{"formula": "Ba4SbBr5", "sg": "C2/m", "case": "(010) surface, 9.8 Å film", "xc": "r2SCAN", "theoretical E_g^dir [eV]": 1.513}